DFT results

According to r²SCAN+rVV10, D019 Ir₃W has a magnetic moment of 0.00 μ_B/atom.
At the r²SCAN+U level, Ni2Mn3O8 in C2/m shows a magnetic moment of 0.38 μ_B/atom.
At the r²SCAN+U level, Ruddlesden–Popper O₇Sr₃V₂ (remark: the magnetic order is undecided) shows a magnetic moment of 0.00 μ_B/atom.
At the HSE06 level, F₈OV₂ in P2/c, No. 13 shows a magnetic moment of 0.00 μ_B/atom.
According to HSE06, AlPSe2S2 in P222 has a magnetic moment of 0.00 μ_B/atom.
At the r²SCAN level, FeB-type TiSi in Pnma shows a magnetic moment of 0.00 μ_B/atom.
According to r²SCAN, NNi₂Zr₆ in C2/m, No. 12 has a magnetic moment of 0.00 μ_B/atom.
At the r²SCAN level, O₆Sc₃Y in P2₁/m, No. 11 shows a magnetic moment of 0.00 μ_B/atom.
At the r²SCAN+U level, wurtzite cobalt monoxide in P6₃mc, No. 186 shows a magnetic moment of 0.00 μ_B/atom.
According to r²SCAN+U, CaCuO₈P₂Sr in Cm, No. 8 has a magnetic moment of 0.00 μ_B/atom.
According to PBE0, B₃ClO₉Sr₅ in C222₁, No. 20 has a magnetic moment of 0.00 μ_B/atom.
According to r²SCAN+rVV10, Bi₂O₁₀SeTe₂ in C2/c, No. 15 has a magnetic moment of 0.00 μ_B/atom.
At the r²SCAN+rVV10 level, stannite-type Cu₂HgSnTe₄ shows a magnetic moment of 0.00 μ_B/atom.
According to r²SCAN, Ba3SnRuO7 in I4mm (remark: the magnetic order is undecided) has a magnetic moment of 0.17 μ_B/atom.
At the HSE06+D3 level, diphosphoryl tetrafluoride (P₂O₃F₄) in Pcca, No. 54 shows a magnetic moment of 0.00 μ_B/atom.
According to LAK, Be₂CaP₂ in P-3m1, No. 164 has a magnetic moment of 0.00 μ_B/atom.
At the r²SCAN level, Ni4GeB in C2/c shows a magnetic moment of 0.00 μ_B/atom.
According to r²SCAN+rVV10, BeSiP2 in I-42d has a magnetic moment of 0.00 μ_B/atom.
According to r²SCAN, rutile chromium(IV) oxide has a magnetic moment of 0.67 μ_B/atom. As measured, it has a saturation moment per atom of 0.67 μB (rutile, magnetization).
According to r²SCAN, antiperovskite NSbSr₃ has a magnetic moment of 0.00 μ_B/atom.
According to r²SCAN, RhPt5 in C2/m has a magnetic moment of 0.48 μ_B/atom.
According to r²SCAN, AgZn2GaSe4 in I-4 has a magnetic moment of 0.00 μ_B/atom.
At the r²SCAN level, Al₂Ca₅ in Ibam, No. 72 shows a magnetic moment of 0.00 μ_B/atom.
According to r²SCAN, Sc12Co6Sb in Im-3 (remark: the magnetic order is undecided) has a magnetic moment of 0.05 μ_B/atom.